DFT results

* PaTl3Po4 in Cmmm: hybrid DFT (HSE06) calculated VBM–CBM gap 0.55 eV
* Al2Te3 in Cc: hybrid DFT (HSE06) calculated VBM–CBM gap 2.16 eV; vs measured: Al2Te3 (phase not stated): band gap = 2.5 eV
* Nb2O2F3 in C2/c: DFT (r2SCAN) calculated VBM–CBM gap 0.31 eV
* RbCdCo2Br8 in R-3: r2SCAN+U+rVV10 calculated VBM–CBM gap 0.00 eV
* Mg2Pd6BAs in P-1: DFT (r2SCAN) calculated VBM–CBM gap 0.00 eV
* Ac(OH)2Cl in P2_1/m: DFT (r2SCAN) calculated VBM–CBM gap 5.55 eV
* PtGa2Br8 in C2/m: hybrid DFT (HSE06) calculated VBM–CBM gap 3.27 eV
* Ti8Ni3Ru in P4/mmm: DFT (r2SCAN) calculated VBM–CBM gap 0.00 eV
* RbPbLaBr6 in P-31c: hybrid DFT (HSE06) calculated VBM–CBM gap 5.11 eV
* BaLa4Se6 in Cmcm: hybrid DFT (HSE06) calculated VBM–CBM gap 0.00 eV
* orthorhombic Ba2SiO4 in Pnma: GW (G0W0@r2SCAN) calculated VBM–CBM gap 7.48 eV
* K3BiPu3Se8 in R-3m: r2SCAN+rVV10 calculated VBM–CBM gap 0.00 eV
* NbV3O10 in P-4m2: hybrid DFT (HSE06) calculated VBM–CBM gap 2.61 eV
* CoMnO4 in P2/m: hybrid DFT (HSE06) calculated VBM–CBM gap 2.42 eV
* SrZnOSe in P6_3mc: hybrid DFT (HSE06) calculated VBM–CBM gap 3.19 eV
* CdBO2(OH) in P2_1/c: hybrid DFT (HSE06) calculated VBM–CBM gap 4.58 eV
* Rb2Si4O9 in P6_3/m: hybrid DFT (HSE06) calculated VBM–CBM gap 6.66 eV
* Co3B in Pnma: hybrid DFT (HSE06) calculated VBM–CBM gap 0.00 eV; vs measured: band gap = 0 eV (a metal, no gap)
* GeSbP in Pm: hybrid DFT (HSE06) calculated VBM–CBM gap 0.54 eV
* FrNa5P2 in Immm: hybrid DFT (HSE06) calculated VBM–CBM gap 0.50 eV
* YScRuPt in P4mm: DFT (r2SCAN) calculated VBM–CBM gap 0.00 eV
* Ti2N2BrCl in Pmm2: hybrid DFT (HSE06) calculated VBM–CBM gap 1.60 eV
* ordered Hg0.75Cd0.25F2 in Pm-3m: hybrid DFT (HSE06) calculated VBM–CBM gap 3.30 eV
* CrP4O11 in P21/c: hybrid DFT (HSE06) calculated VBM–CBM gap 3.98 eV